Calculated properties

## ZrW2NbC4 (C2/m)
vdW-DF2 results
volume: 12 Å³ per atom

## Nb5Mo3 (P4/mmm), under 15 GPa pressure
SevenNet-0 (machine-learned potential) results
volume: 16 Å³ per atom